Calculated properties

C13H19NO [Cc] by DFT (r2SCAN) → non-SOC r2SCAN band gap 4.79 eV
K2ScF5 [C2/m] by DFT (r2SCAN) → non-SOC r2SCAN band gap 7.45 eV
La3LuBeS7 [P6_3] by DFT (r2SCAN) → non-SOC r2SCAN band gap 1.78 eV
NaLi2Bi [Fm-3m] by DFT (r2SCAN) → non-SOC r2SCAN band gap 0.86 eV
Na2In2Te3S [C2] by DFT (r2SCAN) → non-SOC r2SCAN band gap 1.90 eV
Cs3Bi3SnS8 [R-3m] by DFT (r2SCAN) → non-SOC r2SCAN band gap 1.26 eV
ordered AgGe0.5Si0.5Te2 [Fmm2] by DFT (r2SCAN) → non-SOC r2SCAN band gap 0.17 eV
KLiCdO2 [C2/m] by DFT (r2SCAN) → non-SOC r2SCAN band gap 1.69 eV
Ca3CdBr8 [R-3m] by DFT (r2SCAN) → non-SOC r2SCAN band gap 3.67 eV
ZnIn2SnAs4 [I-42m] by DFT (r2SCAN) → non-SOC r2SCAN band gap 0.23 eV
ordered Rb0.5K1.5S [Pmc2_1] by DFT (r2SCAN) → non-SOC r2SCAN band gap 2.97 eV
Na2Y2O(BO3)2 [P21/c] by DFT (r2SCAN) → non-SOC r2SCAN band gap 5.12 eV
NaPt2Se3 [P6_3mc] by DFT (r2SCAN) → non-SOC r2SCAN band gap 1.18 eV
Na5TlO4 [Pbca] by DFT (r2SCAN) → non-SOC r2SCAN band gap 1.60 eV
ordered In1.5Al0.5F3 [Immm] by DFT (r2SCAN) → non-SOC r2SCAN band gap 3.05 eV
C16H21AlClN [P-1] by DFT (r2SCAN) → non-SOC r2SCAN band gap 4.32 eV
RbKSiOSeS [P-1] by DFT (r2SCAN) → non-SOC r2SCAN band gap 3.60 eV
zinc thioaluminate [Pm] by DFT (r2SCAN) → non-SOC r2SCAN band gap 2.46 eV [measured: ZnAl2S4 (layered hexagonal): band gap = 4.36 eV]
BaInF5 [C2/c] by DFT (r2SCAN) → non-SOC r2SCAN band gap 6.00 eV
K4Y3InS8 [R-3m] by DFT (r2SCAN) → non-SOC r2SCAN band gap 1.77 eV
C10H14CdN4O4 [P-1] by DFT (r2SCAN) → non-SOC r2SCAN band gap 4.88 eV
C17H16O2S [P-1] by DFT (r2SCAN) → non-SOC r2SCAN band gap 3.18 eV
silver metavanadate [Cmcm] by DFT (r2SCAN) → non-SOC r2SCAN band gap 1.16 eV
NaTlO2 [R-3m] by DFT (r2SCAN) → non-SOC r2SCAN band gap 1.05 eV